Simulation summary

* monoclinic HfO2, (C_O–C_O) defect complex: PBE0 (remark: C_O–C_O(+8) may not be converged; the host may rearrange around C_O–C_O(+8); a level of C_O–C_O may be missing) complex binding energy (> 0 is attractive) for (C_O–C_O)[+8] from C_O[+4] + C_O[+4] -2.33 eV